formula; symmetry; system; theory; ionization potential [eV]
LiO4I; #88; free-standing 2D crystal, 5 monolayers; DFT (LDA); 8.9
zinc-blende AlP (110) surface; #216; 3.9 Å slab; hybrid DFT (HSE06); 6.6